When AsSeI (No. 11) is calculated with r2SCAN+D3(BJ), the length of lattice vector a is 6.805 angstrom, the length of lattice vector b is 3.911 angstrom, the lattice constant c is 6.871 angstrom, the D_calc is 5.106 g/cm3, the mean distance to the closest neighbouring atom is 2.645 angstrom and the mean I–neighbor distance (3 nearest neighbors) is 3.067 angstrom.
We ran BEEF-vdW on LaPd5P (P4/mmm) and found that its formation energy from the elements is -0.65 eV per atom.
We ran HSE06 hybrid DFT on Au2AgCu (No. 123) and found that its formation energy from the elements is -0.07 eV per atom.
We ran DFT-LDA on Ga2Al2AsSb3 (No. 156) (+1% biaxial strain parallel to (11-20)) and found that its atomic volume is 27.1 Å³/atom.
We ran PET-OMat-S (machine-learned potential) on LaNi3Cu2 (No. 191) (-1.2% biaxial strain parallel to (0001)) and found that its atomic volume is 14.5 Å³/atom.
We ran HSE06+D3 on H4SnNCl3 (No. 146) (at 4.5 GPa) and found that its (V − V0)/V0 is -18.67 %.
When YVSe4 (No. 88) is calculated with r2SCAN meta-GGA, the min. optical phonon freq. at Γ (imag. as negative) is 46.03 cm-1.
We ran LDA+U+SOC on LaOs2Si2 (I4/mmm) and found that its mean density of states in a window of roughly ±0.4 eV centred on EF is 0.544 states/eV per atom.
We ran N12 on MgAl2GeN4 (No. 121) and found that its incompressibility is 189 GPa.
When HfSnS2Se2 (No. 8) is calculated with r2SCAN+D3(BJ), the mean density of states in a window of roughly ±0.2 eV centred on EF is 0.081 states/eV per atom.
We ran HSE06 hybrid DFT on GdSbO4 (No. 13) and found that its atomic volume is 13.0 Å³/atom.
We ran SG4 on Ag4InSn3Sb4 (No. 6) and found that its formation energy from the elements is -0.01 eV per atom.